* Ti3MoC4 (titanium molybdenum carbide) (R-3m): r²SCAN bulk modulus B_0 290 GPa